1. amorphous InGaZnO4 of low density (4.75 g/cm³), In atom (bonded to 5 O; to 6 O without the defect; 2.54 Å from the defect) at an O vacancy holding one H (charge +1; as H on metal; the missing O was bonded to 2 In, 1 Ga and 1 Zn; nearest metals Ga at 2.0 Å, In at 2.0 Å, In at 2.5 Å, Zn at 2.8 Å and Zn at 3.5 Å): r2SCAN (remark: such values missed their lab check, which had only other elements; a learned potential made the glass) nuclear quadrupole interaction constant C_Q(¹¹⁵In) 286 MHz, electric-field-gradient (EFG) asymmetry η 0.43